DFT results

Hf on Al's site next to Mg on Al's site in wurtzite AlN (space group P63mc) (charge -1, spin 1/2, about Cs symmetry, nucleus: N with 4 Al at 1.87 to 1.90 Å, 3.55 Å from the atom with the most spin) was studied in HSE06 hybrid DFT (remark: the sign means little, as η is near 1), where its quadrupole coupling eQVzz/h of ¹⁴N equals 0.12 MHz and its field-gradient asymmetry η equals 0.91.